formula; space group; system; theory; remark; formation enthalpy [eV]
In₂GeSiO₇; Cm, monoclinic; neutral vacancy on the O sublattice (site 4 of 5), 33-atom supercell, elemental reference states; r²SCAN; -; 5.67
TiTaMo₂Si₈; C222, orthorhombic; neutral H in an interstitial position, 24-atom supercell, elemental reference states; revTPSS; doubtful: it includes the strain energy of another functional's geometry; 1.25